| formula | symmetry | theory | result |
|---|---|---|---|
| cesium iridium niobium oxide CsIrNbO₆ | Imma | r²SCAN | effective hole mass along the crystallographic c axis 5.2 m0; hole effective mass along the b axis 5.9 m0; hole effective mass along the a axis 7.5 m0 |
| 6H-Ba₃LuIr₂O₉ | - | r²SCAN | shear modulus G 53.5 GPa; Young modulus 142 GPa; negative ratio of transverse to axial strain 0.33; density ρ 8.65 g/cc; bulk modulus 137 GPa; universal anisotropy index A^U 0.24 |